Formula, Symmetry, Method, c33 [GPa], c44 [GPa], VRH Poisson's ratio, Polycrystalline longitudinal elastic wave velocity vl [km s⁻¹], Isotropic aggregate VS [km s⁻¹], Debye characteristic temperature from elastic data [K]
tetragonal Al₂Rh₃W, "P4/mmm, no. 123", DFT-PBEsol, 357.6, 162.2, 0.265, 6.204, 3.511, 487.8
hexagonal Ag₄SrZn, "P-6m2, no. 187", DFT-r2SCAN, 115.7, 23.18, 0.337, 3.667, 1.820, 220.1